Compound	Symmetry	Functional	Remark	Formation energy per atom [eV atom⁻¹]
Ga2HgSc3	P4/mmm, No. 123	optB88-vdW	doubtful: it includes the strain energy of another functional's geometry	-0.56
Sc2Si3	Fdd2, No. 43	rSCAN	doubtful: it includes the strain energy of another functional's geometry	-0.63